Calculations on the reaction Ru(dmbd)(CO)3(g) + 3 N2H4(g) → Ru(s) + 6 HCN(g) + 3 CO(g) + 8 H2(g) (dmbd: 2,3-dimethylbutadiene) with optB88-vdW//rev-vdW-DF2 (remark: this method missed its lab check, putting depositions too far uphill) yield a ΔE_rxn (electronic) of 9.96 eV, a Gibbs free energy of reaction at 200 °C and 1 bar partial pressure of each gas of -0.95 eV, a Gibbs free energy of reaction at 300 °C and 1 bar partial pressure of each gas of -2.74 eV and a Gibbs free energy of reaction at 400 °C and 1 bar partial pressure of each gas of -4.56 eV. With r2SCAN+rVV10//rev-vdW-DF2, we obtain for the reaction Mo(acac)3(g) + 3/2 H2(g) → Mo(s) + 3 CH3CCC(CH3)O(g) + 3 H2O(g) (acac: acetylacetonate) (remark: this method missed its lab check, putting depositions too far uphill) a ΔE_rxn (electronic) of 7.76 eV, a Gibbs free energy of reaction at 200 °C and 1 bar partial pressure of each gas of 4.14 eV, a Gibbs free energy of reaction at 300 °C and 1 bar partial pressure of each gas of 3.39 eV and a Gibbs free energy of reaction at 400 °C and 1 bar partial pressure of each gas of 2.65 eV. Calculations on the reaction Ir(acac)(CO)2(g) + 3 NH3(g) → Ir(s) + 3 HCN(g) + 4 CO(g) + 13/2 H2(g) (acac: acetylacetonate) with rev-vdW-DF2 (remark: this method missed its lab check, putting depositions too far uphill) yield a ΔE_rxn (electronic) of 10.90 eV, a Gibbs free energy of reaction at 200 °C and 1 bar partial pressure of each gas of 2.93 eV, a Gibbs free energy of reaction at 300 °C and 1 bar partial pressure of each gas of 1.63 eV and a Gibbs free energy of reaction at 400 °C and 1 bar partial pressure of each gas of 0.32 eV. Calculations on the process RhH(PF3)4(gas) + 9/2 O3(gas) → Rh(solid) + 4 POF3(gas) + 9/2 O2(gas) + 1/2 H2O(gas) with optB88-vdW//rev-vdW-DF2 (remark: this method missed its lab check, putting depositions too far uphill) yield a ΔE_rxn (electronic) of -16.54 eV, a Gibbs free energy of reaction at 200 °C and 1 bar partial pressure of each gas of -18.66 eV, a Gibbs free energy of reaction at 300 °C and 1 bar partial pressure of each gas of -19.12 eV and a Gibbs free energy of reaction at 400 °C and 1 bar partial pressure of each gas of -19.56 eV.